Computed values

## BaSrBiTaO6 (R3)
HSE06 hybrid DFT results
remark: doubtful: it includes the strain energy of another functional's geometry
mixing enthalpy with respect to R-3 Ba2BiTaO6 and R-3 Sr2BiTaO6: 3.394 meV atom⁻¹